Formula  Functional  Excess volume [Å]  Specific resistance [fΩ m²]
Σ13(134) molybdenum grain boundary decorated with one oxygen atom in each of interstitial voids 1 and 3  r2SCAN  0.622  1.264
a Σ11(332) grain boundary in W with S in hole 2 and O in hole 3  r2SCAN  0.911  1.776